rhombohedral In₄Rh₃Ru in R3 by r²SCAN => phonon-limited resistivity at 300 K along the best direction in r2SCAN, with any correction for spin-orbit coupling 48.07 μΩ cm